Calculated properties

Compound, Space group, Functional, Tuned percentage of short-range HF exchange [%], Mean-square spread of the Wannier orbital chosen for optimal tuning [Å²]
PbS4Tl2Zr, "C2/c, monoclinic", an optimally tuned hybrid (PBE-based), 21.8, 4.99
Be2Ge2Sb3P, C2, an optimally tuned hybrid (PBE-based), 23.1, 4.25